{"compound": "NaLi2F3", "space_group": "P2/m", "method": "PBEsol", "mean electron effective mass [m_e]": 0.72}
{"compound": "GeSi2N4", "space_group": "R3m", "system": "at 4 GPa", "method": "GFN1-xTB (tight binding)", "mean electron effective mass [m_e]": 0.62}
{"compound": "Sc2BiSbSe4Te2", "system": "2D sheet, -1% equibiaxial in-plane strain", "method": "WC", "remark": "doubtful", "mean electron effective mass [m_e]": 0.86}
{"compound": "Cd6S5Se", "space_group": "P3m1", "system": "+0.8% equibiaxial strain in (10-10)", "method": "GLLB-SC", "mean electron effective mass [m_e]": 0.16}
{"compound": "B3P2N", "space_group": "Cmc21", "method": "GLLB-SC", "remark": "doubtful", "mean electron effective mass [m_e]": 0.42}
{"compound": "ordered AlP0.6As0.4", "space_group": "R3m", "method": "PBEsol", "mean electron effective mass [m_e]": 0.32}
{"compound": "ZnGe3O7", "space_group": "C2", "method": "vdW-DF-cx", "mean electron effective mass [m_e]": 0.26}
{"compound": "Y3TaO7", "space_group": "Cmmm", "system": "fixed La3TaO7 cell", "method": "PBE", "remark": "doubtful", "mean electron effective mass [m_e]": 0.70}
{"compound": "GaBAsSb", "space_group": "R3m", "method": "PBE", "remark": "doubtful", "mean electron effective mass [m_e]": 0.32}
{"compound": "SnGeSiN4", "space_group": "Pm", "system": "-3.6% biaxial strain in the (100) plane, other dimensions held", "method": "PBE", "mean electron effective mass [m_e]": 0.36}
{"compound": "Ta3VO10", "space_group": "Pm", "system": "+2.4% biaxial strain in the (001) plane", "method": "LDA", "remark": "doubtful", "mean electron effective mass [m_e]": 3.33}
{"compound": "ordered Hf0.5Ti0.5O2", "space_group": "Pmc2_1", "system": "-0.75% equibiaxial strain in (100)", "method": "r²SCAN+D3(BJ)-ATM", "mean electron effective mass [m_e]": 1.57}